Simulation summary

When the aqueous cleavage of the Si-Cl bond of Si(OSiH3)2(OH)-Cl (a cluster model of SiO2 with leftover Cl) by water (pure water, 3 explicit water molecules added, direct adduct-free alternative to the lowest pathway identified) is calculated with PBE0-D3(BJ)/SMD//B3LYP-D4 (remark: this method missed its lab check), the free energy of activation ΔG_act (25 °C, max. rise from reactants or any prior minimum) is 49.8 kJ/mol. When the aqueous cleavage of the Nb-O bond of NbO(OH)2-ONbO(OH)2 (a cluster model of Nb2O5) by OH⁻ (3 further explicit waters, etchant at 1 mol/L, hydrolysis) is calculated with PBE0-D3(BJ)/SMD//B3LYP-D4 (remark: this method missed its lab check; the metal has fewer neighbors than in many solids, so may react far more easily than its film; the metal may hold too few waters; ωB97M-V's barriers on metals are below measured ones; forms with a further bridge, which can be much lower, were left out), the free energy of activation ΔG_act (25 °C, max. rise from reactants or any prior minimum) is 44.2 kJ/mol and the log10(k_Eyring/s⁻¹) per bond at 25 °C with 1 mol/L etchant is 5.0. When water-mediated B–F bond cleavage in aqueous [B(OH)F₂–F]⁻ (3 further explicit waters, in pure water, dissociative path) is calculated with LC-ωPBE-D3(BJ)/SMD//B3LYP-D4 (remark: this method missed its lab check; rough, as its top isn't a saddle), the free energy of activation ΔG_act (25 °C, max. rise from reactants or any prior minimum) is 95.2 kJ/mol and the log10 of the per-bond transition state theory rate in s⁻¹ at 25 °C in pure H2O is -3.9. We ran PBE0-D3(BJ)/SMD//B3LYP-D4 on the aqueous cleavage of the Zr-N bond of ZrF3-NHZr(OH)3 (a cluster model of the oxidised surface of a nitride of Zr) by HF (3 further explicit waters, etchant at 1 mol/L, a path on which the metal first binds the new group) (remark: this method missed its lab check; the metal has fewer neighbors than in many solids, so may react far more easily than its film; the metal may hold too few waters; ωB97M-V's barriers on metals are below measured ones; forms with a further bridge, which can be much lower, were left out) and found that its free energy of activation ΔG_act (25 °C, max. rise from reactants or any prior minimum) is 55.3 kJ/mol and its log10(k_Eyring/s⁻¹) per bond at 25 °C with 1 mol/L etchant is 3.1. When Si–H bond cleavage in Si(SiH₃)₂F-H (Si cluster model) by H2O in aqueous solution (microsolvated by 3 additional waters, in pure water, associative channel) is calculated with ωB97M-V/SMD//B3LYP-D4 (remark: this method missed its lab check), the free energy of activation ΔG_act (25 °C, max. rise from reactants or any prior minimum) is 75.8 kJ/mol and the log10 of the per-bond transition state theory rate in s⁻¹ at 25 °C in pure H2O is -0.5. When the aqueous silicon nitride etch step in which water breaks the Si-N bond of the model cluster SiF₃-N(SiH₃)₂ with the help of ethylene diamine (associative pathway, 3 additional explicit waters, etchant concentration 1 mol/L) is calculated with PBE0-D3(BJ)/SMD//B3LYP-D4 (remark: this method missed its lab check; ωB97M-V's Si-N barriers are far below those from measured etch rates), the free energy of activation ΔG_act (25 °C, max. rise from reactants or any prior minimum) is 43.7 kJ/mol and the log10(k_Eyring/s⁻¹) per bond at 25 °C with 1 mol/L etchant is 5.1. We ran LC-ωPBE-D3(BJ)/SMD//B3LYP-D4 on the aqueous cleavage of the B-O bond of BF2-OSi(OH)3 (a cluster model of borosilicate glass) by HF2⁻ (3 further explicit waters, etchant at 1 mol/L, associative path) (remark: this method missed its lab check; rough, as its top isn't a saddle; a lower path may exist) and found that its free energy of activation ΔG_act (25 °C, max. rise from reactants or any prior minimum) is 114.1 kJ/mol and its log10(k_Eyring/s⁻¹) per bond at 25 °C with 1 mol/L etchant is -7.2. We ran LC-ωPBE-D3(BJ)/SMD//B3LYP-D4 on aqueous-phase Si–O bond scission by HF + H₃O⁺ in the SiO₂ model cluster Si(OSiH₃)(OH)₂-OH (associative route in 1 M pre-associated etchant with 3 extra explicit solvent waters, an alternative to the lowest-lying route located) (remark: this method missed its lab check) and found that its free energy of activation ΔG_act (25 °C, max. rise from reactants or any prior minimum) is 74.7 kJ/mol. We ran LC-ωPBE-D3(BJ)/SMD//B3LYP-D4 on the aqueous cleavage of the Si-C bond of Si(OH)3-CH2SiH3 (a cluster model of SiC or SiCO) by water (2 further explicit waters, in pure water, direct path with no adduct) (remark: this method missed its lab check) and found that its free energy of activation ΔG_act (25 °C, max. rise from reactants or any prior minimum) is 201.8 kJ/mol and its log10 of the per-bond transition state theory rate in s⁻¹ at 25 °C in pure H2O is -22.6. When the aqueous cleavage of the Zn-O bond of Zn(OH)(H2O)2-OZn(OH)(H2O)2 (a cluster model of an oxide of In, Ga, Zn or Sn, such as IGZO or ITO) by acid hydrolysis with H3O⁺ (microsolvated by 3 additional H2O, c(etchant) = 1 mol/L, bond hydrolysis) is calculated with ωB97M-V/C-PCM//B3LYP-D4 (remark: this method missed its lab check; a structure keeps a stray imaginary mode; the metal has fewer neighbors than in many solids, so may react far more easily than its film; the metal may hold too few waters; ωB97M-V's barriers on metals are below measured ones; forms with a further bridge, which can be much lower, were left out), the free energy of activation ΔG_act (25 °C, max. rise from reactants or any prior minimum) is 27.6 kJ/mol and the log10(k_Eyring/s⁻¹) per bond at 25 °C with 1 mol/L etchant is 8.0. When the aqueous cleavage of the Si-C bond of Si(OH)3-CH2SiH3 (a cluster model of SiC or SiCO) by two HF (3 further explicit waters, etchant at 1 mol/L, its parts already together, an alternative to the lowest path found, dissociative path) is calculated with ωB97M-V/C-PCM//B3LYP-D4 (remark: this method missed its lab check; rough, as a constrained structure stands in for a saddle), the free energy of activation ΔG_act (25 °C, max. rise from reactants or any prior minimum) is 175.1 kJ/mol. We ran ωB97M-V/SMD//B3LYP-D4 on H₃PO₄-mediated Si–N bond scission by water at the Si(OH)₂-NH unit of the Si(OH)₂NH(SiH₂NH)₂ ring (silicon nitride cluster model, aqueous phase) (3 extra explicit H2O, [etchant] = 1 M, associative alternative to the lowest pathway found) (remark: this method missed its lab check; ωB97M-V's Si-N barriers are far below those from measured etch rates) and found that its free energy of activation ΔG_act (25 °C, max. rise from reactants or any prior minimum) is 45.5 kJ/mol. We ran ωB97M-V/SMD//B3LYP-D4 on Si-Si scission by HF(aq) (Si model cluster: Si(SiH₃)₂(OH)-SiH₃) (no further explicit waters, etchant at 1 mol/L, direct path with no adduct) (remark: this method missed its lab check) and found that its free energy of activation ΔG_act (25 °C, max. rise from reactants or any prior minimum) is 160.6 kJ/mol, its log10(k_Eyring/s⁻¹) per bond at 25 °C with 1 mol/L etchant is -15.3 and its decimal logarithm of the second-order Eyring rate coefficient per bond in dm³ mol⁻¹ s⁻¹ at 25 °C and infinite dilution is -15.3. We ran r²SCAN-D4/SMD//B3LYP-D4 on the aqueous cleavage of the Si-N bond of Si(NH2)2(OH)-NHSiH3 (a cluster model of silicon nitride) by water (helped by H2SO4) (3 further explicit waters, etchant at 1 mol/L, its parts already together, an alternative to the lowest path found, associative path) (remark: this method missed its lab check; ωB97M-V's Si-N barriers are far below those from measured etch rates) and found that its free energy of activation ΔG_act (25 °C, max. rise from reactants or any prior minimum) is 43.3 kJ/mol. We ran LC-ωPBE-D3(BJ)/SMD//B3LYP-D4 on the aqueous cleavage of the Si-Si bond of SiH(OH)-SiH2 in the ring SiH(OH)(SiH2)3 (a cluster model of amorphous silicon) by F⁻ (associative pathway, 3 additional explicit waters, etchant concentration 1 mol/L) (remark: this method missed its lab check) and found that its free energy of activation ΔG_act (25 °C, max. rise from reactants or any prior minimum) is 44.0 kJ/mol and its log10(k_Eyring/s⁻¹) per bond at 25 °C with 1 mol/L etchant is 5.1. We ran LC-ωPBE-D3(BJ)/SMD//B3LYP-D4 on Si–Si scission by aqueous NH₄⁺/HF₂⁻ in Si(SiH₃)₂(OH)-SiH₃ (Si cluster model) (3 additional explicit water molecules, 1 M preassociated etchant, associative pathway) (remark: this method missed its lab check) and found that its free energy of activation ΔG_act (25 °C, max. rise from reactants or any prior minimum) is 105.4 kJ/mol and its per-bond log10 TST rate (rate in s⁻¹) for 1 M preassociated etchant at T = 25 °C is -5.7. We ran ωB97M-V/C-PCM//B3LYP-D4 on the aqueous cleavage of the Si-B bond of SiH2(OH)-BH3⁻ (a cluster model of boron-doped silicon) by HF2⁻ (direct mechanism with no adduct intermediate, 3 additional explicit waters, etchant concentration 1 mol/L) (remark: this method missed its lab check; continuum solvation is poor at so high a charge) and found that its free energy of activation ΔG_act (25 °C, max. rise from reactants or any prior minimum) is 122.9 kJ/mol and its log10(k_Eyring/s⁻¹) per bond at 25 °C with 1 mol/L etchant is -8.7. We ran ωB97M-V/C-PCM//B3LYP-D4 on the aqueous cleavage of the Si-O bond of Si(CH=CH2)(OH)2-OSiH3 (a cluster model of a low-k film or a silane's monolayer) by HF with H3O⁺ (associative route in 1 M pre-associated etchant with 3 extra explicit solvent waters, an alternative to the lowest-lying route located) (remark: this method missed its lab check) and found that its free energy of activation ΔG_act (25 °C, max. rise from reactants or any prior minimum) is 70.9 kJ/mol. When the aqueous oxidation of the Si-Si bond of SiH2(OH)-SiH2PH2 (a cluster model of phosphorus-doped silicon) by peracetic acid (3 additional explicit water molecules, 1 M etchant, stepwise oxidation) is calculated with ωB97M-V/SMD//B3LYP-D4 (remark: this method missed its lab check), the free energy of activation ΔG_act (25 °C, max. rise from reactants or any prior minimum) is 83.7 kJ/mol, the log10(k_Eyring/s⁻¹) per bond at 25 °C with 1 mol/L etchant is -1.9 and the decimal logarithm of the second-order Eyring rate coefficient per bond in dm³ mol⁻¹ s⁻¹ at 25 °C and infinite dilution is -1.9. When the oxidative attack of HO₂⁻ on the Si–Si bond of the SiH(SiH₃)₂–SiH₃ cluster model of Si in water (3 additional explicit water molecules, 1 M etchant, stepwise oxidation) is calculated with ωB97M-V/SMD//B3LYP-D4 (remark: this method missed its lab check), the free energy of activation ΔG_act (25 °C, max. rise from reactants or any prior minimum) is 40.6 kJ/mol, the log10(k_Eyring/s⁻¹) per bond at 25 °C with 1 mol/L etchant is 5.7 and the decimal logarithm of the second-order Eyring rate coefficient per bond in dm³ mol⁻¹ s⁻¹ at 25 °C and infinite dilution is 5.7. When Ge–Si bond cleavage in GeHF₂-SiH₃ (a cluster model of SiGe) by F⁻ in aqueous solution (3 extra explicit H2O, [etchant] = 1 M, associative alternative to the lowest pathway found) is calculated with LC-ωPBE-D3(BJ)/SMD//B3LYP-D4 (remark: this method missed its lab check; rough, as a constrained structure stands in for a saddle; ωB97M-V's barriers for Ge and SiGe are far above those from measured etch rates), the free energy of activation ΔG_act (25 °C, max. rise from reactants or any prior minimum) is 168.0 kJ/mol. When the cleavage of the Ge-H bond in Ge(GeH₃)₂F-H (Ge cluster model) by aqueous OH⁻ (associative pathway, 3 additional explicit waters, etchant concentration 1 mol/L) is calculated with ωB97M-V/C-PCM//B3LYP-D4 (remark: this method missed its lab check; rough, as its top isn't a saddle; ωB97M-V's barriers for Ge and SiGe are far above those from measured etch rates), the free energy of activation ΔG_act (25 °C, max. rise from reactants or any prior minimum) is 105.3 kJ/mol and the log10(k_Eyring/s⁻¹) per bond at 25 °C with 1 mol/L etchant is -5.6. We ran LC-ωPBE-D3(BJ)/SMD//B3LYP-D4 on aqueous-phase silicon–nitrogen bond hydrolysis assisted by H₂SO₄ in silicon nitride modeled as the Si(NHSiH₃)₃-NH₂ cluster (associative route in 1 M pre-associated etchant with 3 extra explicit solvent waters, an alternative to the lowest-lying route located) (remark: this method missed its lab check; ωB97M-V's Si-N barriers are far below those from measured etch rates) and found that its free energy of activation ΔG_act (25 °C, max. rise from reactants or any prior minimum) is 42.8 kJ/mol. When In–P bond cleavage in InCl₂(H₂O)-PH₂ (a cluster model of InP) by HBr in aqueous solution (microsolvated by 3 additional H2O, c(preassociated etchant) = 1 mol/L, entering ligand first adds to the metal center) is calculated with ωB97M-V/SMD//B3LYP-D4 (remark: this method missed its lab check; the metal has fewer neighbors than in many solids, so may react far more easily than its film; the metal may hold too few waters; ωB97M-V's barriers on metals are below measured ones), the free energy of activation ΔG_act (25 °C, max. rise from reactants or any prior minimum) is 46.7 kJ/mol and the per-bond log10 TST rate (rate in s⁻¹) for 1 M preassociated etchant at T = 25 °C is 4.6. We ran ωB97M-V/SMD//B3LYP-D4 on Si–Si bond rupture in aqueous medium with H₂F₃⁻ as the etching species (silicon represented by the cluster SiH₂(SiH₃)–SiH₃) (associative pathway, 3 additional explicit waters, etchant concentration 1 mol/L) (remark: this method missed its lab check) and found that its free energy of activation ΔG_act (25 °C, max. rise from reactants or any prior minimum) is 100.3 kJ/mol, its log10(k_Eyring/s⁻¹) per bond at 25 °C with 1 mol/L etchant is -4.8 and its decimal logarithm of the second-order Eyring rate coefficient per bond in dm³ mol⁻¹ s⁻¹ at 25 °C and infinite dilution is -4.8. When Si–O bond cleavage in Si(OH)₃-OSi(OSiH₃)₃ (a cluster model of SiO₂) by F⁻ in aqueous solution (associative pathway, 3 additional explicit waters, etchant concentration 1 mol/L) is calculated with r²SCAN-D4/SMD//B3LYP-D4 (remark: this method missed its lab check), the free energy of activation ΔG_act (25 °C, max. rise from reactants or any prior minimum) is 36.6 kJ/mol and the log10(k_Eyring/s⁻¹) per bond at 25 °C with 1 mol/L etchant is 6.4. We ran LC-ωPBE-D3(BJ)/SMD//B3LYP-D4 on the aqueous oxidation of the Si-Si bond of Si(OSiH3)(SiH3)(OH)-SiH3 (a cluster model of silicon with oxygen) by H2O2 (explicit solvation by 3 extra H2O, etchant conc. 1 M, nonconcerted oxidation, alternate mechanism to the lowest found) (remark: this method missed its lab check) and found that its free energy of activation ΔG_act (25 °C, max. rise from reactants or any prior minimum) is 126.2 kJ/mol. We ran LC-ωPBE-D3(BJ)/SMD//B3LYP-D4 on Si–O bond cleavage in Si(OH)₃-OSi(OH)₃ (a cluster model of SiO₂) by H₃PO₄ in aqueous solution (3 extra explicit H2O, [etchant] = 1 M, associative alternative to the lowest pathway found) (remark: this method missed its lab check) and found that its free energy of activation ΔG_act (25 °C, max. rise from reactants or any prior minimum) is 74.1 kJ/mol. When the aqueous cleavage of the Zn-O bond of Zn(OH)(H2O)2-OGa(OH)2(H2O) (a cluster model of an oxide of In, Ga, Zn or Sn, such as IGZO or ITO) by H2O2 (keeping its O-O bond) (3 additional explicit waters, etchant concentration 1 mol/L, via initial coordination of the entering group to the metal) is calculated with ωB97M-V/SMD//B3LYP-D4 (remark: this method missed its lab check; the metal has fewer neighbors than in many solids, so may react far more easily than its film; the metal may hold too few waters; ωB97M-V's barriers on metals are below measured ones; forms with a further bridge, which can be much lower, were left out), the free energy of activation ΔG_act (25 °C, max. rise from reactants or any prior minimum) is 20.1 kJ/mol and the log10(k_Eyring/s⁻¹) per bond at 25 °C with 1 mol/L etchant is 9.3. We ran r²SCAN-D4/SMD//B3LYP-D4 on the aqueous cleavage of the Si-Si bond of Si(OH)-Si across the dimer of a nine-atom cage cut from Si(100) and capped with H (a cluster model of silicon) by F⁻ (3 further explicit waters, etchant at 1 mol/L, associative path) (remark: this method missed its lab check) and found that its free energy of activation ΔG_act (25 °C, max. rise from reactants or any prior minimum) is 69.5 kJ/mol and its log10(k_Eyring/s⁻¹) per bond at 25 °C with 1 mol/L etchant is 0.6. When Si-Si scission by NH₃(aq) (Si model cluster: SiH(SiH₃)₂-SiH₃) (direct mechanism with no adduct intermediate, 3 additional explicit waters, etchant concentration 1 mol/L) is calculated with ωB97M-V/C-PCM//B3LYP-D4 (remark: this method missed its lab check), the free energy of activation ΔG_act (25 °C, max. rise from reactants or any prior minimum) is 152.7 kJ/mol and the log10(k_Eyring/s⁻¹) per bond at 25 °C with 1 mol/L etchant is -14.0. We ran r²SCAN-D4/SMD//B3LYP-D4 on the aqueous-phase reaction of HF, aided by H₃O⁺, with the silicon nitride model compound Si(NHSiH₃)(NH₂)₂-NHSiH₃ to break the Si–N bond (3 additional explicit water molecules, 1 M preassociated etchant, associative pathway) (remark: this method missed its lab check; probably overstates the barrier, as another protonated group would leave first; ωB97M-V's Si-N barriers are far below those from measured etch rates) and found that its free energy of activation ΔG_act (25 °C, max. rise from reactants or any prior minimum) is 49.6 kJ/mol and its per-bond log10 TST rate (rate in s⁻¹) for 1 M preassociated etchant at T = 25 °C is 4.1.